B3LYP-D4/C-PCM with no outer waters predicts that aqueous [Zn(C6H12NO4)(H2O)2]⁺ (distorted octahedral, singlet, ligand bound by 2 alcohol OH, 1 amine N and 1 carboxyl O, protonated at coordinated alcohol O ×2; ligand, in any protonation state: bicinate) has a d(Zn–O_carboxyl) of 2.047 angstrom, a zinc–amine nitrogen bond length of 2.166 angstrom, a bond length between zinc and the ligand's alcohol OH of 2.186 angstrom, a shortest bond distance between zinc and an aqua ligand of 2.087 angstrom and a length of the longest zinc–water bond of 2.153 angstrom.